Relaxed structures from a DFT study of the gas-phase ligand exchange Rh(acac)(cod) + SiCl4 → Rh(cod)Cl + SiCl3OC(CH3)(CHC(CH3)(O)); acac: acetylacetonate, cod: 1,5-cyclooctadiene

They can include metastable forms and fragments. Learned potentials proposed many of the starting structures.

The products' complex (13 C, 4 Cl, 19 H, 2 O, 1 Rh and 1 Si atoms, singlet), relaxed in ωB97X-D3(BJ):
40
pbc="F F F"
Rh 0.546 -0.766 -0.823
C 1.457 2.578 3.985
H 2.196 2.651 3.172
H 1.27 3.574 4.406
H 1.879 1.916 4.756
C 0.212 1.953 3.435
O 0.361 0.756 3.004
C -1.007 2.634 3.405
H -1.065 3.653 3.786
C -2.163 2.001 2.95
C -3.501 2.671 2.977
H -4.204 2.04 3.543
H -3.454 3.673 3.42
H -3.88 2.736 1.945
O -2.175 0.804 2.484
C 0.724 0.149 -2.712
H 0.812 1.224 -2.521
C -0.554 -0.419 -2.561
H -1.364 0.256 -2.261
C -1.017 -1.735 -3.15
H -1.275 -1.612 -4.218
H -1.949 -2.009 -2.632
C 0.013 -2.86 -2.954
H 0.711 -2.91 -3.804
H -0.504 -3.83 -2.93
C 0.793 -2.677 -1.66
H 0.547 -3.377 -0.854
C 2.036 -2.021 -1.577
H 2.681 -2.286 -0.73
C 2.757 -1.358 -2.733
H 3.562 -0.74 -2.305
H 3.253 -2.117 -3.366
C 1.826 -0.464 -3.567
H 1.376 -1.029 -4.398
H 2.411 0.343 -4.035
Cl -0.333 1.174 0.289
Si -0.814 -0.277 2.134
Cl -1.107 -1.475 3.839
Cl -2.051 -1.402 0.815
Cl 0.994 -1.424 1.445

An intermediate (13 C, 4 Cl, 19 H, 2 O, 1 Rh and 1 Si atoms, singlet), relaxed in ωB97X-D3(BJ):
40
pbc="F F F"
Rh -0.672 0.66 0.493
C -0.205 1.138 -3.904
H -0.966 0.627 -4.516
H 0.764 1.018 -4.412
H -0.467 2.2 -3.811
C -0.19 0.479 -2.553
O -0.687 1.08 -1.592
C 0.433 -0.841 -2.446
H 1.263 -1.057 -3.122
C 0.02 -1.826 -1.613
C 0.741 -3.119 -1.416
H 0.068 -3.955 -1.657
H 1.648 -3.178 -2.031
H 1.015 -3.205 -0.352
O -1.086 -1.683 -0.852
C 1.411 0.886 0.572
H 1.792 0.612 -0.419
C 0.777 2.141 0.686
H 0.712 2.746 -0.227
C 0.595 2.921 1.972
H 1.54 3.418 2.26
H -0.128 3.726 1.767
C 0.06 2.04 3.11
H 0.884 1.601 3.692
H -0.513 2.657 3.818
C -0.837 0.931 2.575
H -1.907 1.041 2.779
C -0.383 -0.366 2.28
H -1.134 -1.165 2.283
C 1.053 -0.842 2.38
H 1.113 -1.805 1.849
H 1.317 -1.053 3.432
C 2.045 0.146 1.743
H 2.933 -0.4 1.39
H 2.414 0.869 2.486
Cl -2.355 -3.244 -2.847
Si -2.691 -1.778 -1.335
Cl -3.957 -2.932 -0.216
Cl -3.47 -0.387 -2.634
Cl -2.951 -0.101 0.389
